| Formula | System | Theory | Remark | ΔBE(O 1s) relative to the O mean in the defect-free film [eV] |
|---|---|---|---|---|
| low-density a-InGaZnO4 (ρ = 5.24 g/cm³) | O atom (neighbours Zn at 1.94 Å (which has 4 O), Zn at 1.96 Å (4 O), In at 2.00 Å (4 O); 3.72 Å from the defect) at an O vacancy (charge 0; the missing O was bonded to 1 In, 1 Ga and 1 Zn; nearest metals Zn at 1.7 Å, In at 1.7 Å, Ga at 2.8 Å, In at 3.1 Å and Ga at 3.3 Å) | HSE06 ΔSCF on r2SCAN geometries | not checked against measurements; a learned potential made the glass | -0.74 |